Ti5HfSb2 (P-4m2); PBEsol (remark: doubtful); room-temperature resistivity 133.7 micro-ohm cm